According to r2SCAN, In at an Ta site in a-Cu$_{50}$Ta$_{50}$ (averaged over the different sites) (remark: this method missed its lab check; a learned potential made the glass; only 2 sites gave a value; sites were chosen for an easy hop of the host's atom) has a ΔE$_a$ vs Ta self-diffusion, vacancy hop (barrier difference − binding) of -0.68 eV.

At the RPBE on r²SCAN geometries level, Si at an Ta site in a-Ir$_{45}$Ta$_{55}$ (averaged over the different sites) (remark: the same calculation in r2SCAN missed its lab check; a learned potential made the glass; only 2 sites gave a value; sites were chosen for an easy hop of the host's atom) shows a ΔE$_a$ vs Ta self-diffusion, vacancy hop (barrier difference − binding) of 0.69 eV.